First-principles data

Formula & Space group & Case & Method & Remark & Defect formation enthalpy with the Fermi energy at midgap [eV] \\
\hline
orthorhombic Cu2SiSeS2 & Imm2 & Pm_Cu center, growth conditions giving the lowest defect formation energy & r2SCAN with HSE06 band edges & further charges may be stable & 3.10 \\